compound & symmetry & system & theory & remark & result \\
\hline
Sc2Pd2Ag intermetallic & P4/mbm & (100) slab, 7.3 Å film & HISS & doubtful & density of states within about 0.2 eV of the Fermi level 0.850 states/eV per atom \\
NaRuO3 & C2/m & - & DFT-r2SCAN & - & density 4.842 g/cm³; mean distance to the nearest neighbour 2.009 Å; lattice constant a 5.101 Å; lattice constant b 8.598 Å; lattice constant c 5.519 Å; β of the conventional cell 102.8 ° \\
ZnIn8 intermetallic & I4/mmm & (101) slab, 8.2 Å film & DFT (LDA) & - & work function 4.16 eV \\
LaSrAsS & R3m & neutral S self-interstitial, 28-atom cell, from the pure elements & DFT-HSE06 & doubtful: it includes the strain energy of another functional's geometry & formation energy 0.56 eV \\
Y6Zn5Sn intermetallic & Immm & neutral B interstitial, 24-atom cell & DFT-PBEsol & - & density of states within about 0.4 eV of the Fermi level 0.716 states/eV per atom \\
BaMgAl3 intermetallic & I-4m2 & In substitutional on Mg, 1 in 9 & DFT-PBEsol & - & substitution energy -0.49 eV \\
BiSbTe3 & Pmn2_1 & isolated sheet, 2 layers & HISS & - & computed band gap 1.19 eV \\
cubic antiperovskite SnCa3O & - & - & revTPSS & - & computed band gap 0.00 eV \\